DFT results

## Tl3PS4 (space group Pnma)
r2SCAN+D3 results
ΔEf: -0.52 eV/atom

## cubic calcium difluoride
r2SCAN+rVV10 results
ΔEf: -4.29 eV/atom
experimental value: formation enthalpy -1228 kJ/mol (cubic)